{"formula": "InAlO3", "sg": "P6_3/mmc, no. 194", "case": "+2% (0001) biaxial strain", "xc": "PBEsol", "lattice constant a [Å]": 3.320, "lattice constant c [Å]": 11.69, "density [g/cm³]": 5.653, "mean distance to the nearest neighbour [Å]": 1.941, "shortest distance from O to its first shell of neighbours [Å]": 1.868, "longest distance from O to its first shell of neighbours [Å]": 1.917}
{"formula": "Y2Cr5Ga9", "sg": "I4/mmm", "xc": "PBE", "lattice constant a [Å]": 6.209, "lattice constant c [Å]": 13.50}
{"formula": "CoNiCuSn", "sg": "P2_1/m, no. 11", "case": "+0.75% strain applied along the [001] axis", "xc": "PBE", "lattice constant a [Å]": 4.695, "lattice constant b [Å]": 4.270, "lattice constant c [Å]": 5.390, "density [g/cm³]": 9.218, "mean distance to the nearest neighbour [Å]": 2.570, "shortest distance from Ni to its first shell of neighbours [Å]": 2.545}
{"formula": "SnSi4C5", "sg": "Imm2", "case": "-0.5% biaxial strain in the (001) plane", "xc": "PBEsol", "lattice constant a [Å]": 3.150, "lattice constant b [Å]": 15.83, "lattice constant c [Å]": 4.504, "density [g/cm³]": 4.305, "mean distance to the nearest neighbour [Å]": 1.901, "shortest distance from Sn to its first shell of neighbours [Å]": 2.105}
{"formula": "PbSiGe2", "sg": "Pmm2", "case": "-0.8% uniaxial strain along [100]", "xc": "PBEsol", "lattice constant a [Å]": 4.117, "lattice constant b [Å]": 4.193, "lattice constant c [Å]": 6.005, "density [g/cm³]": 6.096, "mean distance to the nearest neighbour [Å]": 2.513, "shortest distance from Si to its first shell of neighbours [Å]": 2.455}
{"formula": "MnAl2Te4", "sg": "Fmm2, no. 42", "case": "-1.6% (001) biaxial strain", "xc": "PBEsol", "lattice constant a [Å]": 8.180, "lattice constant b [Å]": 8.205, "lattice constant c [Å]": 12.38, "density [g/cm³]": 4.950, "mean distance to the nearest neighbour [Å]": 2.634, "shortest distance from Te to its first shell of neighbours [Å]": 2.629}
{"formula": "ZnGe4S5", "sg": "I4/mmm, no. 139", "case": "at 6 GPa", "xc": "PBEsol", "lattice constant a [Å]": 3.657, "lattice constant c [Å]": 25.58, "density [g/cm³]": 5.012, "mean distance to the nearest neighbour [Å]": 2.505, "shortest distance from Ge to its first shell of neighbours [Å]": 2.484, "longest distance from Ge to its first shell of neighbours [Å]": 2.683}
{"formula": "Sc2Ge2O5", "sg": "P-3m1", "xc": "rev-vdW-DF2", "lattice constant a [Å]": 3.256, "lattice constant c [Å]": 12.83, "density [g/cm³]": 4.443, "mean distance to the nearest neighbour [Å]": 2.202}